Crystal & System & Theory & Remark & Energy change on absorbing one boron atom from BH$_{3}$ gas, leaving 3/2 H$_{2}$ in the gas phase (negative if energy is released) [eV] & Energy with respect to surface-adsorbed B [eV] \\
\hline
subsurface interstitial B under the Mo(111) surface & 1.9 B atoms/nm², most stable site 2.15 to 4.3 Å deep & BEEF-vdW on rescaled rev-vdW-DF2 geometries & the same calculation in rev-vdW-DF2 missed its lab check on pure metals & 0.44 & 1.37 \\